Simulation summary

Q: What does r2SCAN+rVV10 give for the neutral Wᵢ defect in W₄C₃ (R3̄m) (28-atom cell, C-rich) (remark: doubtful: it includes the strain energy of another functional's geometry)?
A: The defect formation energy is 9.72 eV.

Q: What does r²SCAN give for the (110) surface of PtNiZn3 (C2/c) (8.2 Å film)?
A: The density of states within about 0.2 eV of the Fermi level is 0.350 states/eV per atom.

Q: What does r²SCAN give for AuNiTe₄ (P2/m)?
A: The density of states within about 0.4 eV of the Fermi level is 0.504 states/eV per atom.

Task: estimate the GGA-PBEsol result for the (100) surface of Mg2LaPt2 (I4/mmm) (6.1 Å film).
Answer: work function 3.60 eV